{"formula": "Mg₂B", "sg": "P3̄m1", "xc": "r²SCAN", "N(E) within ~0.2 eV of EF [states/eV per atom]": 0.264}
{"formula": "VMnGa", "sg": "I4mm", "case": "(100) facet, d_slab = 11.8 Å", "xc": "r²SCAN", "remark": "doubtful", "N(E) within ~0.2 eV of EF [states/eV per atom]": 0.283, "spin polarization near the Fermi level [%]": -4.88, "maximum local spin moment [μ_B]": 3.961}
{"formula": "Zr4TaC4", "sg": "I4/m", "xc": "GGA-PBEsol", "N(E) within ~0.2 eV of EF [states/eV per atom]": 0.462, "isotropic shear modulus μ (Hill approximation) [GPa]": 133.7, "VRH Young's modulus [GPa]": 330.5, "c11 [GPa]": 416.0, "c12 [GPa]": 87.77, "c13 [GPa]": 119.0}
{"formula": "MgScZr₂", "sg": "P4mm", "case": "(110) facet, d_slab = 4.5 Å", "xc": "r²SCAN+SOC", "N(E) within ~0.2 eV of EF [states/eV per atom]": 1.234}